Simulation summary

LAK on r2SCAN geometries run on am-InGaZnO4, Zn atom (bonded to 5 O; to 6 O without the defect; 3.25 Å from the defect) at interstitial H (charge +1; as a hydroxyl; nearest metals Ga at 2.4 Å, In at 2.6 Å, Ga at 2.8 Å, Ga at 2.9 Å and Zn at 3.0 Å) (remark: such values missed their lab check; a learned potential made the glass; includes a lasting rearrangement of the glass) finished: ⁶⁷Zn quadrupole coupling constant (C_Q) = 20.4 MHz